| formula | space group | system | method | remark | result |
|---|---|---|---|---|---|
| CaBe2P2 | P-3m1, trigonal | - | PBEsol | - | bulk modulus 86 GPa |
| MgCdZn2S4 | P3m1 | - | PBEsol | - | elastic constant C13 45.58 GPa; elastic constant C33 120.3 GPa; elastic constant C44 19.39 GPa; Poisson's ratio (Hill average) 0.343; longitudinal speed of sound in a polycrystal 5.043 km/s; transverse speed of sound in a polycrystal 2.463 km/s |
| Pb2Sn2SSe3 | Pmm2, orthorhombic | uniaxially strained by +1.5% along [010] | WC | - | calculated band gap 0.00 eV |
| Ga3ScO6 | R-3, rhombohedral | - | r²SCAN | - | hole mass (harmonic mean over directions) 1.854 m_e |
| NbTiSi | I4/mmm, tetragonal | - | WC | - | density of states within about 0.2 eV of the Fermi level 0.686 states/eV per atom |
| MgLa2Y | P4mm, tetragonal | (001) plane strained biaxially by +1.6%, remaining dimensions unchanged | HSE06 | without LO-TO splitting | highest zone-center phonon 208 cm-1 |
| CdZn3S3Se | P3m1, trigonal | - | optB88-vdW+U | - | calculated smallest direct gap 1.546 eV |
| Cd2TlPN4 | Pmn21, orthorhombic | - | PBEsol | without LO-TO splitting | highest zone-center phonon 865 cm-1 |
| FrCuS | Cmcm, orthorhombic | - | DD-r²SCANH | - | calculated band gap 3.48 eV |
| Ag4Au2TaNbSe7S | Pm, monoclinic | - | PBEsol | - | bulk modulus 29 GPa |
| Sr2SBr2 | R-3m, rhombohedral | - | vdW-DF3-opt2 | - | shear modulus (Hill average) 11.45 GPa; Young's modulus (Hill average) 29.08 GPa; elastic constant C11 51.15 GPa; elastic constant C12 14.07 GPa; elastic constant C13 11.70 GPa |
| SrCd2Si2 | I4/mmm | - | HSE06 | - | density of states within about 0.2 eV of the Fermi level 0.126 states/eV per atom |
| Ti4Ir3PtGe4 | P-43m, cubic | - | MN12-L | - | density of states within about 0.4 eV of the Fermi level 0.967 states/eV per atom |
| 211 MAX phase Ta2AlC | - | (11-20) plane strained biaxially by -2% | PET-MAD-S 1.6 (machine-learned potential) | - | energy relative to the unstrained cell 10.37 meV/atom; mean in-plane stress, positive in tension -6.112 GPa |
| W2Nb2Si3Ge | Pm, monoclinic | - | PET-OMAD-S (machine-learned potential) | - | formation energy -0.25 eV/atom |
| In3GaBi4 | P-43m | - | r²SCAN | doubtful: two programs disagree under PBEsol; metallic, and in good metals electrons carry most of the heat; the lattice part leaves out scattering by electrons, so may be too high | mean lattice thermal conductivity at 300 K 5.918 W/(m K); mean lattice thermal conductivity at 300 K with a single isotope of each element 5.923 W/(m K) |